HgCoC₄N₄Se₄ [P1]; GGA-PBEsol; largest spin moment on one atom 2.250 μB
Cs₂IrOCl₅ [Cmcm], (001) slab, 4.3 Å film; HISS; largest spin moment on one atom 0.826 μB
CaI2 [R-3m], S substituting for I, 1 in 24; LDA (remark: doubtful: differences from other cells or methods may come from unequal k-meshes, smearings or other settings); largest spin moment on one atom 0.731 μB
Cs₂NiBr₅ [I4mm], (100) slab, 18.8 Å film; HSE06; largest spin moment on one atom 1.158 μB
TiVO4 [P21/m], (010) surface, 7.3 Å film; r²SCAN; largest spin moment on one atom 1.362 μB
Mg5MnS6 [C2/m]; mTASK; largest spin moment on one atom 4.620 μB
CuV2F12 [P-1], sheet, 2 layers; BEEF-vdW; largest spin moment on one atom 0.721 μB
Sr₄IrO₆ [R3̄c]; MS0; largest spin moment on one atom 0.620 μB